[DD-PBE0 on HSE06 geometries] monoclinic zirconium oxide, N–N defect pair (N_O–N_O), charge +2, spin 1, on the O site with 3 Zr at a mean 2.09 Å and the O site with 3 Zr at a mean 2.09 Å, about C1 symmetry, nucleus: Zr with 6 O at 2.07 to 2.26 Å and 1 N at 2.28 Å, 2.28 Å from the atom with the most spin (remark: the ground state is unsure; the isotropic part lacks core polarization): axial ⁹¹Zr hyperfine coupling b (A∥ = a + 2b) = -4.03 MHz